Calculated properties

Q: What does r2SCAN+rVV10 on rescaled r2SCAN geometries give for F_i in WSi2 (I4/mmm, No. 139) (P_HF = P_H2 = 1 bar, solid solution only, compounds not considered) (remark: not checked against measurements)?
A: The log₁₀ solubility of F (F/host atomic ratio) at 100 °C is -80.1, the log₁₀ solubility of F (F/host atomic ratio) at 400 °C is -46.3 and the log₁₀ solubility of F (F/host atomic ratio) at 800 °C is -30.6.

Task: estimate the DFT (r2SCAN) result for F_i in Ta4N3 (I4/mmm, No. 139) (P_HF = P_H2 = 1 bar, solid solution only, compounds not considered) (remark: not checked against measurements).
Answer: log₁₀ solubility of F (F/host atomic ratio) at 100 °C -42.6, log₁₀ solubility of F (F/host atomic ratio) at 400 °C -25.6 and log₁₀ solubility of F (F/host atomic ratio) at 800 °C -17.6

Q: What does r2SCAN on rescaled RPBE geometries give for F_i in Co (P6_3/mmc, No. 194) (ferromagnetic state, in equilibrium with 1 bar HF and 1 bar H2, in the absence of compound formation) (remark: not checked against measurements; this functional tends to overestimate metals' moments)?
A: The log₁₀ solubility of F (F/host atomic ratio) at 100 °C is -55.0, the log₁₀ solubility of F (F/host atomic ratio) at 400 °C is -32.4 and the log₁₀ solubility of F (F/host atomic ratio) at 800 °C is -21.9.